DFT-PBEsol run on CaB3C3 (space group R3m), neutral interstitial H, 28-atom supercell, elemental reference states finished: defect formation enthalpy ΔHf = 1.19 eV
PW91 run on Hf2ZrTi3N6 (space group P2/m) finished: density of states within about 0.4 eV of the Fermi energy = 0.426 states/eV per atom